r²SCAN+rVV10//rev-vdW-DF2 gives AlF adsorbed on Al-terminated Al3Ti(110) (remark: the same calculation in rev-vdW-DF2 missed its lab check) an adsorption energy (negative values indicate binding) of -2.33 eV and a formation energy with Al(s), HF(g) and H₂(g) as reference states of -1.87 eV.
LAK on r²SCAN geometries gives an O atom (bonded to 2 In, 1 Ga and 1 Zn; 3.04 Å from the defect) at an O vacancy (charge 0; the missing O was bonded to 2 In and 1 Zn; nearest metals In at 1.4 Å, In at 2.1 Å, Zn at 2.2 Å, In at 3.2 Å and Zn at 3.3 Å) in amorphous oxide with a metal composition of In:Ga:Zn = 5:1:3 (remark: such values missed their lab check; a learned potential made the glass) a ¹⁷O C_Q of 1.90 MHz.
RPBE gives interstitial N at the coincidence interface of B20 CoSi(001) with O-terminated α-quartz SiO2(0001) (solute coverage 1 atom per 1.54 nm², 8:7 coincidence cell, 0° rotation, SiO₂ strained 2.9% and 1.8%) (remark: not checked against measurements; an idealized interface, with no sites tried inside the SiO2; the partner has distorted; the host has moments that may be an artifact; the interface was relaxed in a higher electronic state) a segregation energy of the most favorable segregation site, with respect to an interstitial site in bulk CoSi (negative for binding) of -3.12 eV.
rev-vdW-DF2 gives Si(OEt)4 adsorbed on Ir(111), with a quarter layer of O in fcc hollows (2×2) (coverage 0.98 per nm², reacted: split into SiC6H15O3 (on Ir and O) and C2H5O (on Ir), 1 Si-O bond opened) (remark: not checked against measurements; other products may be lower) an adsorption energy of the reacted state relative to the gas-phase molecule (negative if exothermic) of -1.29 eV.